First-principles data

When a 4-atom Zn cluster on the bare (001) surface of tetragonal, β-Mo2N-type W2N (minimum-energy piled-up or vertical arrangement) is calculated with GGA-PBEsol (remark: the surface is metastable, as it has a lower form), the shortest Zn-Zn distance in the cluster is 2.50 angstrom, the min. distance to a surface nitrogen atom is 2.14 angstrom, the net Bader charge of the cluster is -0.15 e, the total Hirshfeld spin moment of the cluster is 0.0 μ_B and the adhesion energy relative to the free cluster frozen in its supported geometry (positive = bound) is 5.66 eV.

When 2-atom Zn nucleus on an Ir(111) substrate (minimum-energy piled-up or vertical arrangement) is calculated with r2SCAN+rVV10, the shortest Zn-Zn distance in the cluster is 2.43 angstrom, the min. distance to a surface iridium atom is 2.52 angstrom, the net Bader charge of the cluster is 0.59 e, the total Hirshfeld spin moment of the cluster is 0.0 μ_B and the adhesion energy relative to the free cluster frozen in its supported geometry (positive = bound) is 2.96 eV.

When Zn_6/1T-SnS2 (monolayer) (minimum-energy piled-up or vertical arrangement) is calculated with r2SCAN+rVV10, the shortest Zn-Zn distance in the cluster is 2.36 angstrom, the min. distance to a surface sulfur atom is 2.36 angstrom, the net Bader charge of the cluster is 2.18 e, the total Hirshfeld spin moment of the cluster is 0.0 μ_B and the adhesion energy relative to the free cluster frozen in its supported geometry (positive = bound) is 4.50 eV.

We ran r2SCAN+rVV10 on the clean GaAs(110) surface with an adsorbed Zn_2 cluster (most stable isomer lying flat on the surface) and found that its shortest Zn-Zn distance in the cluster is 2.90 angstrom, its min. distance to a surface gallium atom is 2.48 angstrom, its net Bader charge of the cluster is 0.41 e, its total Hirshfeld spin moment of the cluster is 0.0 μ_B and its adhesion energy relative to the free cluster frozen in its supported geometry (positive = bound) is 1.85 eV.

We ran GGA-PBEsol on a 2-atom zinc nucleus on clean θ-TaN(0001) (Ta-terminated) (minimum-energy piled-up or vertical arrangement) and found that its shortest Zn-Zn distance in the cluster is 2.46 angstrom, its min. distance to a surface tantalum atom is 2.68 angstrom, its net Bader charge of the cluster is -0.12 e, its total Hirshfeld spin moment of the cluster is 0.0 μ_B and its adhesion energy relative to the free cluster frozen in its supported geometry (positive = bound) is 2.73 eV.

When the clean TiC(100) surface with an adsorbed Zn_5 cluster (most stable isomer lying flat on the surface) is calculated with r2SCAN+rVV10, the shortest Zn-Zn distance in the cluster is 2.38 angstrom, the min. distance to a surface carbon atom is 2.00 angstrom, the net Bader charge of the cluster is 1.11 e, the total Hirshfeld spin moment of the cluster is 0.0 μ_B and the adhesion energy relative to the free cluster frozen in its supported geometry (positive = bound) is 5.89 eV.